Computed values

Within AMSET (on r2SCAN+U's bands), AuCoO₂ in P6₃/mmc is found to have an electron mobility in the photodiode of 352.5 cm² V⁻¹ s⁻¹ and a mobility μp of holes in the photodiode material of 353.2 cm² V⁻¹ s⁻¹. InBa₂O₃F in P4/nmm was studied in AMSET (on r2SCAN's bands), where its electron mobility in the photodiode equals 29.8 cm² V⁻¹ s⁻¹ and its mobility μp of holes in the photodiode material equals 10.2 cm² V⁻¹ s⁻¹.